Computed values

Within hybrid DFT (HSE06), an O vacancy near the interface of amorphous Al2O3 on amorphous InGa3Zn2O8 (0.3 Å into the amorphous InGa3Zn2O8 from interface 1, at a site bonded to 1 Al + 1 Ga + 1 Zn) (remark: one site in one model; one charge is only metastable; the glass itself may hold the carrier; includes a wider rearrangement of the stack; not converged with the cell's size; a lower structure may be missing; this method missed its lab check) is found to have a transition level above valence band of amorphous InGa3Zn2O8 (+2/+1) of 3.70 eV, a transition level below conduction band of amorphous InGa3Zn2O8 (+2/+1) of -0.84 eV, a transition level above valence band of amorphous Al2O3 (+2/+1) of 3.44 eV, a transition level below conduction band of amorphous Al2O3 (+2/+1) of 2.00 eV, a transition level above valence band of amorphous InGa3Zn2O8 (+2/0) of 2.92 eV and a transition level below conduction band of amorphous InGa3Zn2O8 (+2/0) of -0.06 eV.
V_O with added N near the a-HfO2/a-InGa3Zn2O8 interface (z = 0.7 Å into amorphous InGa3Zn2O8, with z = 0 at interface 1) was studied in TASK (remark: one site in one model; a metastable level in HSE06; the glass itself may hold the carrier; includes a wider rearrangement of the stack; the same calculation in HSE06 missed its lab check), where its transition level above valence band of amorphous InGa3Zn2O8 (+1/0) equals 1.96 eV.